Computed values

[r2SCAN] Mg2Ni12P7 (P-3): formation energy from the elements = -0.57 eV atom⁻¹